Simulation summary

| crystal | space group | functional | remark | result |
|---|---|---|---|---|
| DyAgTe₂ | P4̄2₁m, #113 | r2SCAN+rVV10 and r2SCAN | signs depend on the cell's orientation | piezoelectric coefficient d14 -3.9 pC/N; piezoelectric coefficient d36 -15.4 pC/N |
| CdZnTeSe | R3m, #160 | r2SCAN+rVV10 and r2SCAN | signs depend on the cell's orientation | piezoelectric coefficient d15 2.9 pC/N; piezoelectric coefficient d22 1.1 pC/N; piezoelectric coefficient d31 1.1 pC/N; piezoelectric coefficient d33 -2.2 pC/N |
| TeSe₃O₉ | Cc, #9 | r2SCAN meta-GGA | signs depend on the cell's orientation | piezoelectric coefficient d31 -11.8 pC/N; piezoelectric coefficient d32 -4.3 pC/N; piezoelectric coefficient d33 5.0 pC/N; piezoelectric coefficient d35 -11.8 pC/N |
| Li₂TaNbO₆ | P4mm, #99 | r2SCAN meta-GGA | signs depend on the cell's orientation | piezoelectric coefficient d15 32.5 pC/N; piezoelectric coefficient d31 -4.2 pC/N; piezoelectric coefficient d33 22.8 pC/N |
| Cu₂ZnSiTe₂Se₂ | C2, #5 | r2SCAN meta-GGA | signs depend on the cell's orientation | piezoelectric coefficient d14 1.4 pC/N; piezoelectric coefficient d16 -1.0 pC/N; piezoelectric coefficient d21 -0.1 pC/N; piezoelectric coefficient d22 0.2 pC/N; piezoelectric coefficient d23 0.2 pC/N; piezoelectric coefficient d25 1.6 pC/N |
| Y₄Al₄O₁₁ | Pm, #6 | r2SCAN meta-GGA | signs depend on the cell's orientation | piezoelectric coefficient d31 -0.5 pC/N; piezoelectric coefficient d32 -0.1 pC/N; piezoelectric coefficient d33 0.5 pC/N; piezoelectric coefficient d35 -0.5 pC/N |
| ZnAl₂Te₃Se | P1, #1 | r2SCAN+rVV10 and r2SCAN | signs depend on the cell's orientation | piezoelectric coefficient d21 0.3 pC/N; piezoelectric coefficient d22 -0.6 pC/N; piezoelectric coefficient d23 -0.2 pC/N; piezoelectric coefficient d24 0.0 pC/N; piezoelectric coefficient d25 1.8 pC/N; piezoelectric coefficient d26 0.2 pC/N |
| SrLaInO4 | Pca21 | r2SCAN meta-GGA | signs depend on the cell's orientation | piezoelectric coefficient d15 -1.7 pC/N; piezoelectric coefficient d24 0.2 pC/N; piezoelectric coefficient d31 -4.0 pC/N; piezoelectric coefficient d32 1.3 pC/N; piezoelectric coefficient d33 1.1 pC/N |
| Sr3YCr2O8 | P1 | r2SCAN+U and HSE06 | signs depend on the cell's orientation | piezoelectric coefficient d11 -2.9 pC/N; piezoelectric coefficient d12 0.4 pC/N; piezoelectric coefficient d13 0.1 pC/N; piezoelectric coefficient d14 0.2 pC/N; piezoelectric coefficient d15 3.8 pC/N; piezoelectric coefficient d16 -0.3 pC/N |
| Be₂Sn₂As₃P | C2, #5 | r2SCAN meta-GGA | signs depend on the cell's orientation | piezoelectric coefficient d34 0.9 pC/N; piezoelectric coefficient d36 0.8 pC/N |
| GdBiO₃ | Cm, #8 | r2SCAN and HSE06 | signs depend on the cell's orientation | piezoelectric coefficient d11 -13.4 pC/N; piezoelectric coefficient d12 4.0 pC/N; piezoelectric coefficient d13 2.0 pC/N; piezoelectric coefficient d15 5.8 pC/N; piezoelectric coefficient d24 17.6 pC/N; piezoelectric coefficient d26 -20.8 pC/N |
| Mg₂SnVO₆ | P1, #1 | r2SCAN+U and HSE06 | signs depend on the cell's orientation | piezoelectric coefficient d31 0.9 pC/N; piezoelectric coefficient d32 -0.9 pC/N; piezoelectric coefficient d33 2.2 pC/N; piezoelectric coefficient d34 -1.6 pC/N; piezoelectric coefficient d35 6.8 pC/N; piezoelectric coefficient d36 -4.7 pC/N |
| Mg2CdTe3 | Cc | r2SCAN+rVV10 and r2SCAN | signs depend on the cell's orientation | piezoelectric coefficient d11 2.9 pC/N; piezoelectric coefficient d12 -2.8 pC/N; piezoelectric coefficient d13 -0.1 pC/N; piezoelectric coefficient d15 4.1 pC/N; piezoelectric coefficient d24 4.6 pC/N; piezoelectric coefficient d26 -5.4 pC/N |
| Ca3C3Se | P-6m2 | r2SCAN meta-GGA | signs depend on the cell's orientation | piezoelectric coefficient d22 -13.4 pC/N |
| magnesium tin nitride | I4̄2d, #122 | r2SCAN meta-GGA | signs depend on the cell's orientation | piezoelectric coefficient d14 5.3 pC/N; piezoelectric coefficient d36 6.7 pC/N |
| Ag2CdI4 | I-42m | r2SCAN+rVV10 and r2SCAN | signs depend on the cell's orientation | piezoelectric coefficient d14 -25.7 pC/N; piezoelectric coefficient d36 -34.2 pC/N |
| scandium zirconate | P1, #1 | r2SCAN meta-GGA | signs depend on the cell's orientation | piezoelectric coefficient d11 0.1 pC/N; piezoelectric coefficient d12 -0.4 pC/N; piezoelectric coefficient d13 0.3 pC/N; piezoelectric coefficient d14 -0.3 pC/N; piezoelectric coefficient d15 -0.6 pC/N; piezoelectric coefficient d16 0.2 pC/N |
| melilite-type Eu₂MnSi₂O₇ | - | PBEsol+U | signs depend on the cell's orientation | piezoelectric coefficient d14 -0.5 pC/N; piezoelectric coefficient d36 -3.0 pC/N |
| molybdenum dibromide dioxide | Cc, #9 | r2SCAN+rVV10 and r2SCAN | signs depend on the cell's orientation | piezoelectric coefficient d11 -1.3 pC/N; piezoelectric coefficient d12 -7.7 pC/N; piezoelectric coefficient d13 11.7 pC/N; piezoelectric coefficient d15 -3.4 pC/N; piezoelectric coefficient d24 -2.3 pC/N; piezoelectric coefficient d26 0.5 pC/N |
| paralstonite barium calcium carbonate | - | r2SCAN meta-GGA | signs depend on the cell's orientation | piezoelectric coefficient d11 -0.4 pC/N; piezoelectric coefficient d14 0.0 pC/N |
| Ga₄Sb₃As | I4̄2m, #121 | r2SCAN+rVV10 and r2SCAN | signs depend on the cell's orientation | piezoelectric coefficient d14 -5.0 pC/N; piezoelectric coefficient d36 -4.9 pC/N |
| cesium cadmium phosphate | P2₁, #4 | r2SCAN meta-GGA | signs depend on the cell's orientation | piezoelectric coefficient d14 -0.1 pC/N; piezoelectric coefficient d16 8.2 pC/N; piezoelectric coefficient d21 9.2 pC/N; piezoelectric coefficient d22 -6.9 pC/N; piezoelectric coefficient d23 -0.1 pC/N; piezoelectric coefficient d25 4.2 pC/N |
| Bi2MgMnO6 | R3 | r2SCAN+U and HSE06 | signs depend on the cell's orientation | piezoelectric coefficient d11 9.1 pC/N; piezoelectric coefficient d14 15.5 pC/N; piezoelectric coefficient d15 60.6 pC/N; piezoelectric coefficient d22 18.1 pC/N; piezoelectric coefficient d31 3.2 pC/N; piezoelectric coefficient d33 16.4 pC/N |
| Ga₄GeS₇ | Pc, #7 | r2SCAN meta-GGA | signs depend on the cell's orientation | piezoelectric coefficient d31 1.5 pC/N; piezoelectric coefficient d32 1.0 pC/N; piezoelectric coefficient d33 1.8 pC/N; piezoelectric coefficient d35 5.5 pC/N |